At the DFT-HSE06 level, SrS2 [C2/c] shows a formation energy of -1.53 eV/atom.
At the PBEsol+D3(BJ) level, Bi3SeS3 [P21/m] (remark: doubtful: it includes the strain energy of another functional's geometry) shows a formation energy of -0.35 eV/atom.
According to vdW-DF3-opt2, MgGa8 [I4/mmm] has a formation energy of -0.03 eV/atom.
At the rVV10 level, ZrSe2I2 [C2/m] shows a formation energy of -1.07 eV/atom.
At the DFT (LDA) level, Li3NbO4 [Pmn21] (remark: doubtful: it includes the strain energy of another functional's geometry) shows a formation energy of -2.71 eV/atom.
At the LAK level, Ni6TiSi2Ge2 [Amm2] (remark: doubtful: it includes the strain energy of another functional's geometry) shows a formation energy of -0.36 eV/atom.
According to PET-MAD-S 1.6 (machine-learned potential), PtB [I4/mmm] has a formation energy of -0.16 eV/atom.
According to PET-OMat-S (machine-learned potential), CaMgCu [P4/nmm] has a formation energy of -0.11 eV/atom.
At the DFT-HSE06 level, CsKSr2STe2 [Cm] shows a formation energy of -1.53 eV/atom.
At the r²SCAN+rVV10 level, Sn4Ge6SiC [Cm] (remark: doubtful: it includes the strain energy of another functional's geometry) shows a formation energy of 0.25 eV/atom.
At the DFT-HSE06 level, CaYAgS3 [P2_1/m] shows a formation energy of -1.73 eV/atom.
According to PET-OMAD-S (machine-learned potential), NbGa [I4_1/amd] has a formation energy of -0.36 eV/atom.
At the DFT-PBEsol level, InGa2BNP3 [P1] shows a formation energy of -0.21 eV/atom.
At the r²SCAN+D3(BJ) level, AuBO2 [C2/c] shows a formation energy of -1.41 eV/atom.
At the rev-vdW-DF2 level, CsBH4 [F-43m] shows a formation energy of -0.41 eV/atom. In experiments on CsBH4 (Fm-3m), the formation enthalpy is -264 kJ/mol (298 K).
At the DFT-r2SCAN level, CuSbS2 [C2/c] (remark: doubtful: it includes the strain energy of another functional's geometry) shows a formation energy of -0.17 eV/atom. Experiment gives CuSbS2 (Pnma) a formation enthalpy of -0.308 eV/atom (298 K, EMF).